Calculated properties

hexagonal TaReS$_2$Se$_2$ (space group P$\bar{6}$m2, No. 187) by LDA (remark: doubtful: it includes the strain energy of another functional's geometry) => formation energy -0.64 eV/atom
AsSbSeTe$_2$, 2D sheet, +6% biaxial strain in its plane by HSE06 (remark: doubtful) => conduction band minimum below the vacuum level 5.20 eV
hexagonal B$_6$N$_5$P (space group P$\bar{6}$2m, No. 189) by LDA => volume per atom 9.8 Å³/atom
orthorhombic Pb$_{11}$Bi (space group Pmm2, No. 25), +1.6% uniaxial strain along [001] by PBEsol (remark: doubtful: the k-mesh, or the interpolation on it, may be too coarse) => mean ε$_{trans}$ -0.449 %
tetragonal WRu (space group P4/mmm, No. 123) by PET-OMat-S (machine-learned potential) => volume per atom 15.0 Å³/atom
Cu3In (space group P-3m1) by LDA (remark: doubtful) => average DOS within approximately ±0.2 eV of the Fermi level 0.312 states/eV per atom
orthorhombic CoCu$_3$ (space group Cmmm, No. 65) by PET-OMat-S (machine-learned potential) => volume per atom 11.6 Å³/atom
monoclinic TiVO$_4$ (space group P2$_1$/c, No. 14), -1% biaxial strain in the (001) plane by r²SCAN => average DOS within approximately ±0.4 eV of the Fermi level 0.215 states/eV per atom, spin polarization P close to the Fermi level 99.81 %, maximum local spin moment 0.997 Bohr magnetons, ΔE vs. the undeformed cell 2.963 meV atom⁻¹, average in-plane stress (tensile positive) -4.379 GPa
orthorhombic HAlO$_2$ (space group Pmn2$_1$, No. 31), at 5 GPa by PBE => static k value 10.4
orthorhombic Mo$_3$Ge$_2$Si$_4$ (space group Fmm2, No. 42) by PBEsol => formation energy -0.46 eV/atom
orthorhombic Cu$_6$PbGa (space group Pmm2, No. 25) by SevenNet-l3i5 (machine-learned potential) (remark: without LO-TO splitting) => highest phonon wavenumber at q = 0 (without LO–TO splitting) 228 1/cm
hexagonal Ta$_3$C$_2$Si (space group P6$_3$/mmc, No. 194), -1% biaxial strain in the (0001) plane by PBE => average DOS within approximately ±0.4 eV of the Fermi level 0.434 states/eV per atom